Calculated properties

| Crystal | Symmetry | Case | Method | Remark | Result |
|---|---|---|---|---|---|
| wurtzite GaN | P63mc | interstitial Ru | r²SCAN | the spin is unsure; a lower state may be missing | unpaired-electron count n_unp at a net charge of +3 1; unpaired-electron count n_unp at a net charge of +2 0.0; unpaired-electron count n_unp at a net charge of +1 1; unpaired-electron count n_unp at a net charge of -1 1; m_loc(Ru), q = +3, PAW-sphere projection 0.65 Bohr magnetons; m_loc(Ru), q = -1, PAW-sphere projection 0.70 Bohr magnetons |
| rutile titanium dioxide | - | Ga_Ti | r²SCAN | - | unpaired-electron count n_unp at a net charge of +1 0.0; unpaired-electron count n_unp at a net charge of 0 1; unpaired-electron count n_unp at a net charge of -1 0.0 |
| w-aluminum nitride | - | Y_Al | r²SCAN | - | unpaired-electron count n_unp at a net charge of +1 1; unpaired-electron count n_unp at a net charge of 0 0.0 |
| β-silicon carbide | - | P_i | r²SCAN | the spin is unsure; a lower state may be missing; the guest may have taken a host atom's site | unpaired-electron count n_unp at a net charge of +5 0.0; unpaired-electron count n_unp at a net charge of +3 0.0 |
| α-Al2O3 | R-3c | interstitial Si | r²SCAN | the spin is unsure; a lower state may be missing | unpaired-electron count n_unp at a net charge of +4 0.0; unpaired-electron count n_unp at a net charge of +3 1; unpaired-electron count n_unp at a net charge of +2 0.0; unpaired-electron count n_unp at a net charge of 0 0.0; unpaired-electron count n_unp at a net charge of -2 0.0; unpaired-electron count n_unp at a net charge of -4 0.0 |
| α-SnO | P4/nmm | interstitial Si | r2SCAN+rVV10 | a lower state may be missing; the spin is unsure | unpaired-electron count n_unp at a net charge of +1 1; m_loc(Si), q = +1, PAW-sphere projection 0.00 Bohr magnetons |
| ferroelectric lithium niobate | R3c | W_i | r²SCAN | the spin is unsure; a lower state may be missing; the guest may have taken a host atom's site | unpaired-electron count n_unp at a net charge of +6 0.0; unpaired-electron count n_unp at a net charge of +5 1; unpaired-electron count n_unp at a net charge of +2 0.0; m_loc(W), q = +5, PAW-sphere projection 0.71 Bohr magnetons |
| monoclinic zirconia | - | Ba_Zr | r²SCAN | - | unpaired-electron count n_unp at a net charge of +2 0.0; unpaired-electron count n_unp at a net charge of +1 1; unpaired-electron count n_unp at a net charge of -1 1; unpaired-electron count n_unp at a net charge of -2 0.0; m_loc(Ba), q = +1, PAW-sphere projection 0.02 Bohr magnetons |